formula & space group & functional & remark & mixing energy relative to Mg₂HfTiN₄ and Zn₂HfTiN₄ in the P2/m structure [meV atom⁻¹] \\
\hline
MgZnHfTiN₄ & P2/m, No. 10 & HSE & doubtful: the cell and its end members may not have kept one structure & -9.949 \\